First-principles data

[CCSD(T)//ωB97X-D3(BJ)] gas-phase ion-pair formation e⁻ + GaMe2(iPr) → GaMe2⁺ + iPr⁻ + e⁻ (remark: not checked against measurements): thermochemical threshold at 0 K = 9.10 eV